crystal, space group, functional, remark, energy of mixing from LaRu2Si2N and LaRu2Ge2N in the I4/mmm structure [meV/atom]
ordered LaRu2Si1.5Ge0.5N, Amm2, r²SCAN, doubtful: the cell and its end members may not have kept one structure, 1.516
LaRu2SiGeN, I4mm, BEEF-vdW, doubtful: the cell and its end members may not have kept one structure, 0.198